Simulation summary

Ta$_{5}$ZrC$_{5}$ (C2/m) by DFT (r2SCAN) -> ΔH$_{f}$ -0.74 eV/atom
PrAs$_{2}$ (P2$_{1}$/c) by DFT (r2SCAN) -> ΔH$_{f}$ -1.17 eV/atom
C$_{4}$H$_{18}$N$_{2}$O$_{9}$P$_{2}$ (P$\bar{1}$) by r²SCAN+rVV10 -> ΔH$_{f}$ -0.93 eV/atom
GaHgRbF$_{6}$ (P312) by DFT (r2SCAN) -> ΔH$_{f}$ -2.52 eV/atom
SiSeS (Cmmm) by r²SCAN+rVV10 -> ΔH$_{f}$ -0.61 eV/atom
Cs2BaCdI6 (Fm-3m) by r²SCAN+rVV10 -> ΔH$_{f}$ -1.49 eV/atom
GaNi$_{8}$La$_{3}$ (R3m) by DFT (r2SCAN) -> ΔH$_{f}$ -0.27 eV/atom
Au$_{7}$MgSr$_{2}$ (P$\bar{4}$m2) by DFT (r2SCAN) -> ΔH$_{f}$ -0.57 eV/atom
CsCdN$_{3}$O$_{6}$ (R3) by DFT (r2SCAN) -> ΔH$_{f}$ -0.71 eV/atom
Ni$_{5}$GeB (P4/mmm) by DFT (r2SCAN) -> ΔH$_{f}$ -0.22 eV/atom
Pu$_{2}$MnCuO$_{8}$ (Cmmm) by r²SCAN+U -> ΔH$_{f}$ -2.23 eV/atom
Ga$_{4}$Pd$_{2}$RhBa (R$\bar{3}$m) by DFT (r2SCAN) -> ΔH$_{f}$ -0.64 eV/atom
In$_{2}$AuCa$_{3}$ (P4/mmm) by DFT (r2SCAN) -> ΔH$_{f}$ -0.65 eV/atom
K2SnTeSe2 (P-1) by r²SCAN+rVV10 -> ΔH$_{f}$ -0.95 eV/atom
Ag$_{2}$NiCoLa$_{6}$ (R$\bar{3}$) by DFT (r2SCAN) -> ΔH$_{f}$ -0.10 eV/atom
MnTaS4 (P2/m) by r²SCAN+rVV10 -> ΔH$_{f}$ -0.98 eV/atom
In$_{2}$IrCa (Cmcm) by DFT (r2SCAN) -> ΔH$_{f}$ -0.56 eV/atom
Ca2Pt3AuZn4 (P-4m2) by DFT (r2SCAN) -> ΔH$_{f}$ -0.70 eV/atom
ScNiGe3 (Cmmm) by DFT (r2SCAN) -> ΔH$_{f}$ -0.47 eV/atom
ZrCu3 (Fm-3m) by DFT (r2SCAN) -> ΔH$_{f}$ -0.09 eV/atom
V$_{4}$NiCuO$_{12}$ (C2) by r²SCAN+U -> ΔH$_{f}$ -2.04 eV/atom
CoFe$_{2}$ (P2$_{1}$/m) by DFT (r2SCAN) -> ΔH$_{f}$ -0.10 eV/atom
Sn$_{2}$Sc$_{5}$As (I4/mcm) by DFT (r2SCAN) -> ΔH$_{f}$ -0.73 eV/atom
ZrSi$_{64}$ (P$\bar{4}$3m) by DFT (r2SCAN) -> ΔH$_{f}$ 0.03 eV/atom
C$_{4}$H$_{6}$O$_{3}$ (P2$_{1}$/c) by r²SCAN+rVV10 -> ΔH$_{f}$ -0.53 eV/atom
Zr3Ni8In (R3m) by DFT (r2SCAN) -> ΔH$_{f}$ -0.41 eV/atom
GaAu$_{2}$Sr$_{2}$ (C2/m) by DFT (r2SCAN) -> ΔH$_{f}$ -0.72 eV/atom
Sn6AsTe3S2 (C2/m) by r²SCAN+rVV10 -> ΔH$_{f}$ -0.27 eV/atom
C22H18F4I2N2S2 (P-1) by r²SCAN+rVV10 -> ΔH$_{f}$ -0.17 eV/atom
Zn$_{4}$Zr$_{3}$Y (R$\bar{3}$m) by DFT (r2SCAN) -> ΔH$_{f}$ -0.29 eV/atom
ScZn8 (I4/mmm) by DFT (r2SCAN) -> ΔH$_{f}$ -0.13 eV/atom
Ga$_{9}$Mn$_{2}$Ca (P6/mmm) by DFT (r2SCAN) -> ΔH$_{f}$ -0.17 eV/atom